Calculated properties

[DFT-PBEsol] Co1 Si2 (I4/mmm, tetragonal): N(E) within ~0.2 eV of E_F = 0.348 states/eV per atom, mean magnitude of the group velocity on the Fermi surface = 5.896 10⁵ m/s, relative energy E_rel (reference: Cmce structure) = 336.4 meV atom⁻¹